DFT results

DFT (r2SCAN) gives the (211) face of Co$_{3}$Ir (Pm$\bar{3}$m, #221) a work function of 4.74 eV.
DFT (r2SCAN) gives the (021) surface of CaPtZn (Cmcm) a work function of 2.86 eV.
DFT (r2SCAN) gives the (01-11) surface of PtCuSn2 (P-3m1) a work function of 4.41 eV.
DFT (r2SCAN) gives the (107) face of ThSi2-type Si$_{2}$Y a work function of 3.89 eV. Experimentally, Si2Y (phase not stated) has a work function of 3.26 eV.
r2SCAN+rVV10 predicts that the (001) surface of Ti4N5 (I4/m) has a work function of 3.90 eV.
DFT (r2SCAN) predicts that the (130) surface of Pd4GaSi (Pmc21) has a work function of 4.79 eV.
DFT (r2SCAN) gives the (100) face of Ga$_{2}$MgSc$_{2}$ (P4/mbm, #127) a work function of 3.87 eV.
r2SCAN+rVV10 gives the (010) surface of CaRhBi (Pnma) a work function of 3.69 eV.
DFT (r2SCAN) gives the (001) surface of ScPtAl (Pnma) a work function of 3.59 eV.
r2SCAN+rVV10 gives the (11-26) surface of CrTiN2 (R-3m) a work function of 4.03 eV.
DFT (r2SCAN) predicts that the (201) face of FeSi-type CrSi (non-spin-polarized) has a work function of 4.66 eV. Experimentally, CrSi (P213) has a work function of 3.47 eV (298 K).
DFT (r2SCAN) predicts that the (001) face of Cr$_{2}$W (I4/mmm, #139) has a work function of 3.85 eV.
DFT (r2SCAN) predicts that the (0001) face of B$_{2}$Pd$_{7}$Sr$_{3}$ (R$\bar{3}$m, #166) has a work function of 2.35 eV.
DFT (r2SCAN) gives the (101) face of Ir$_{2}$Nd$_{5}$Pb (I4/mcm, #140) a work function of 2.67 eV.
DFT (r2SCAN) gives the (170) face of BMoSi (Cmcm, #63) a work function of 4.57 eV.
DFT (r2SCAN) predicts that the (111) face of IrOsSc$_{2}$ (Fm$\bar{3}$m, #225) has a work function of 3.89 eV.
DFT (r2SCAN) gives the (001) face of O$_{13}$V$_{6}$ (C2/m, #12) a work function of 5.24 eV.
r2SCAN+rVV10 gives the (101) face of CoPZr (Pnma, #62) (non-spin-polarized) a work function of 3.43 eV.
r2SCAN+rVV10 gives the (10-1) surface of Y4Mg3Co2 (P2/m) a work function of 3.47 eV.
r2SCAN+rVV10 gives the (110) surface of DySe2 (P4/nmm) a work function of 4.43 eV.
r2SCAN+rVV10 predicts that the (11$\bar{2}$2) face of HfSe (P$\bar{6}$m2, #187) has a work function of 3.25 eV.
DFT (r2SCAN) gives the (010) surface of NbNiB3 (Cmcm) a work function of 5.10 eV.
DFT (r2SCAN) gives the (010) face of IrYZn$_{2}$ (Cmcm, #63) a work function of 3.05 eV.
DFT (r2SCAN) gives the (110) face of Pt$_{2}$YZn$_{9}$ (I4$_{1}$/amd, #141) a work function of 3.94 eV.
DFT (PBEsol) gives the (001) face of AlBa$_{2}$Ge$_{2}$ (C2/m, #12) a work function of 1.82 eV.
RPBE predicts that the (0001) surface of SmMn6Sn6 (#191) has a work function of 4.47 eV.
r2SCAN+rVV10 gives the (20-1) surface of Nb2VSe4 (C2/m) a work function of 4.69 eV.
DFT (r2SCAN) predicts that the (01-18) surface of ZrTi2N2 (R-3m) has a work function of 2.89 eV.
DFT (r2SCAN) predicts that the (10$\bar{1}$6) face of N$_{3}$SiY$_{4}$ (P6$_{3}$/mmc, #194) has a work function of 3.01 eV.
DFT (r2SCAN) gives the (100) face of Mo$_{4}$N$_{3}$ (Imm2, #44) a work function of 3.77 eV.
DFT (r2SCAN) predicts that the (310) surface of Ta4MoC4 (I4/m) has a work function of 3.70 eV.
DFT (r2SCAN) gives the (021) face of CrB-type AlZr a work function of 4.46 eV.